{"compound": "Nb3Zn", "space_group": "#25", "method": "vdW-DF-cx", "remark": "doubtful", "avg. Fermi velocity v_F [10⁵ m/s]": 3.029}
{"compound": "Mg8ZnCdO10", "space_group": "#166", "method": "GGA-PBE", "lattice parameter a [Å]": 3.043, "unit cell dimension c [Å]": 75.10, "ρ [g/cc]": 4.401, "average nearest-neighbour interatomic distance [Å]": 2.142}
{"compound": "Ge3SiO8", "space_group": "P2", "system": "-0.75% biaxial strain in the (100) plane", "method": "rigid-ion Morse (force field)", "strain energy [meV/atom]": 1.814, "⟨σ_∥⟩ (tension positive) [GPa]": -4.318}
{"compound": "HfO2", "space_group": "P42/nmc", "system": "+2% biaxial strain in the (001) plane, other dimensions held", "method": "CHGNet 0.3.0 (machine-learned potential)", "strain energy [meV/atom]": 16.39, "⟨σ_∥⟩ (tension positive) [GPa]": 10.65}
{"compound": "Pt3PdGeSi3", "space_group": "#6", "system": "+3% biaxial strain in the (100) plane, other dimensions held", "method": "r²SCAN", "average nearest-neighbour interatomic distance [Å]": 2.448, "minimum distance from Si to its nearest neighbors [Å]": 2.409, "longest Si–X distance (X = first-shell neighbor) [Å]": 3.010}
{"compound": "KFeTe2", "space_group": "#15", "system": "-1.5% biaxial strain in the (010) plane", "method": "GGA-PBEsol", "remark": "doubtful: it includes the strain energy of another functional's geometry", "strain energy [meV/atom]": -3.487}
{"compound": "W2TeO9", "space_group": "#123", "method": "WC", "DOS near E_F (about ±0.4 eV) [states/eV per atom]": 0.183}
{"compound": "CsNaSe", "space_group": "#216", "method": "r²SCAN", "average electron effective mass [m₀]": 0.32}